LDA (VWN) gives Cr2P2Sb (space group P63/mmc, #194) an electronic DOS in a window of about ±0.2 eV centered on the Fermi energy of 1.015 states/eV per atom.

r2SCAN meta-GGA gives Al3Ir (space group R-3m, #166) (-2.4% uniaxial strain along [1-100]) an electronic DOS in a window of about ±0.2 eV centered on the Fermi energy of 0.356 states/eV per atom, a strain-induced change in total energy of 5.906 meV/atom and a tension-positive uniaxial stress of -5.322 GPa.

DFT (PBE) predicts that Al4Ni3Pt (space group P4/mmm, #123) (+2% biaxial strain in the (100) plane) has an electronic DOS in a window of about ±0.2 eV centered on the Fermi energy of 0.418 states/eV per atom, a strain-induced change in total energy of 3.987 meV/atom and an average in-plane stress (tensile positive) of 2.384 GPa.

r2SCAN meta-GGA predicts that GeNbSiTi (space group Pmm2, #25) (-2% biaxial strain in the (001) plane) has an electronic DOS in a window of about ±0.2 eV centered on the Fermi energy of 0.471 states/eV per atom, a strain-induced change in total energy of 15.43 meV/atom and an average in-plane stress (tensile positive) of -7.967 GPa.